Calculated properties

DFT-HSE06 run on MgCdSn2P4 in I-4, temperature: 300 finished: κ_L,c (300 K, BTE, HSE06) = 17.10 W m⁻¹ K⁻¹
DFT-HSE06 run on CoBe2CuO4 in P-3m1, temperature: 300 finished: κ_L,c (300 K, BTE, HSE06) = 62.68 W m⁻¹ K⁻¹
DFT-HSE06 run on ordered LuI0.5Br2.5 in F222, temperature: 300 finished: κ_L,c (300 K, BTE, HSE06) = 0.56 W m⁻¹ K⁻¹
HSE06+D3 run on ordered ReSe0.5S1.5 in P-1, temperature: 300 finished: κ_L,c (300 K, BTE, HSE06) = 11.98 W m⁻¹ K⁻¹